According to r2SCAN, ZrTiAg [I4mm] (+2% uniaxial strain along [100]) has a density of states within about 0.2 eV of the Fermi level of 0.549 states/eV per atom, a mean Fermi velocity of 3.625 10⁵ m/s, an energy relative to the unstrained cell of 2.423 meV/atom and a uniaxial stress, positive in tension of 2.038 GPa.

At the r2SCAN level, BIn<sub>4</sub>Sb<sub>5</sub> [#44] (ε<sub>biax</sub> = +1% in the (001) plane) shows a density of states within about 0.2 eV of the Fermi level of 0.034 states/eV per atom, an energy relative to the unstrained cell of 1.424 meV/atom and a mean in-plane stress, positive in tension of 0.718 GPa.

According to TPSS, VNb3 [Fm-3m] has a density of states within about 0.2 eV of the Fermi level of 1.567 states/eV per atom and a mean Fermi velocity of 4.443 10⁵ m/s.

According to r2SCAN+SOC, AlV<sub>3</sub> [#223] has a density of states within about 0.2 eV of the Fermi level of 1.203 states/eV per atom, a largest spin moment on one atom of 0.476 μB and a largest orbital moment on one atom, in size of 0.011 μB.

According to optB86b-vdW, Au<sub>2</sub>InPd [#225] has a density of states within about 0.2 eV of the Fermi level of 0.338 states/eV per atom, a mean Fermi velocity of 11.31 10⁵ m/s and an energy relative to the P4/mmm structure of 60.61 meV/atom.

According to HSE06, CaPd<sub>2</sub>Zr<sub>2</sub> [#139] has a density of states within about 0.2 eV of the Fermi level of 0.388 states/eV per atom, a shear modulus (Hill average) of 30.60 GPa, a Young's modulus (Hill average) of 82.31 GPa, an elastic constant C11 of 147.8 GPa, an elastic constant C12 of 61.39 GPa and an elastic constant C13 of 72.39 GPa.

At the vdW-DF-cx level, Mo<sub>2</sub>Nb<sub>2</sub>Ru [#139] shows a density of states within about 0.2 eV of the Fermi level of 0.818 states/eV per atom.

According to r2SCAN+SOC, RuTiZr<sub>2</sub> [#139] has a density of states within about 0.2 eV of the Fermi level of 0.964 states/eV per atom.

According to PBEsol, NiAs-type aluminum phosphide (at a pressure of 2 GPa) has a density of states within about 0.2 eV of the Fermi level of 0.178 states/eV per atom and a mean Fermi velocity of 5.754 10⁵ m/s.

According to r2SCAN+SOC, PtWZr<sub>6</sub> [#139] (at a pressure of 1.5 GPa) has a density of states within about 0.2 eV of the Fermi level of 1.011 states/eV per atom.

At the AM05 level, GaNiV<sub>4</sub> [#65] shows a density of states within about 0.2 eV of the Fermi level of 1.529 states/eV per atom.

According to LDA (VWN), AlAu<sub>2</sub>Cu [#65] (cell parameters taken from Pd<sub>2</sub>CuAl) has a density of states within about 0.2 eV of the Fermi level of 0.254 states/eV per atom and a mean Fermi velocity of 10.90 10⁵ m/s.